{"formula": "a Σ17(530) grain boundary in Cu with C in hole 2 and C in hole 3 and S for its tight atom", "xc": "PET-MAD (a learned potential)", "segregation energy per defect [eV]": -0.423, "specific grain-boundary energy [J/m^2]": 0.361, "excess volume per unit grain boundary area [angstrom]": 1.07}
{"formula": "Σ3(111) grain boundary in Cu with C in hole 2 and C in hole 3 and its roomy atom taken out and its tight atom taken out, in a 3-fold cell", "xc": "r2SCAN (relaxing)", "segregation energy per defect [eV]": -0.798, "specific grain-boundary energy [J/m^2]": -0.814, "excess volume per unit grain boundary area [angstrom]": 1.30, "specific GB resistivity γ [fΩ m²]": 0.9416}
{"formula": "Ru (10-11) grain boundary with S at interstitial site 1", "xc": "r2SCAN (relaxing)", "segregation energy per defect [eV]": -1.08, "specific grain-boundary energy [J/m^2]": -0.715, "excess volume per unit grain boundary area [angstrom]": 1.03, "specific GB resistivity γ [fΩ m²]": 0.6919}
{"formula": "a (20-23) grain boundary in Ru, second form, with its tight atom taken out", "xc": "PET-MAD (a learned potential)", "segregation energy per defect [eV]": -2.44, "specific grain-boundary energy [J/m^2]": 1.55, "excess volume per unit grain boundary area [angstrom]": 0.264}
{"formula": "Σ27(552) grain boundary in Mo with S for its roomy atom and its tight atom taken out", "xc": "r2SCAN (relaxing)", "segregation energy per defect [eV]": -1.93, "excess volume per unit grain boundary area [angstrom]": 0.971, "specific GB resistivity γ [fΩ m²]": 1.112}
{"formula": "Cu Σ17(410) GB with interstitial S at site 1", "xc": "r2SCAN", "segregation energy per defect [eV]": -0.748, "specific grain-boundary energy [J/m^2]": 0.525, "excess volume per unit grain boundary area [angstrom]": 0.868, "specific GB resistivity γ [fΩ m²]": 0.7038}
{"formula": "C-doped Σ7(0001) Ru twist boundary (tight substitutional site)", "xc": "PET-MAD (a learned potential)", "segregation energy per defect [eV]": 0.0219, "excess volume per unit grain boundary area [angstrom]": 0.373}
{"formula": "Ir Σ11(113) with Si_i at GB site 1", "xc": "r2SCAN", "segregation energy per defect [eV]": -0.718, "excess volume per unit grain boundary area [angstrom]": 1.06, "specific GB resistivity γ [fΩ m²]": 0.7485}
{"formula": "Σ13(320) GB in Mo with C_i (site 1) + C_i (site 2)", "xc": "PET-MAD (a learned potential)", "segregation energy per defect [eV]": -1.78, "specific grain-boundary energy [J/m^2]": 0.0921, "excess volume per unit grain boundary area [angstrom]": 0.337}
{"formula": "a Σ3(112) grain boundary in Mo with O in hole 1, in a 2-fold cell", "xc": "PET-MAD (a learned potential)", "segregation energy per defect [eV]": -1.88, "specific grain-boundary energy [J/m^2]": -0.648, "excess volume per unit grain boundary area [angstrom]": 0.269}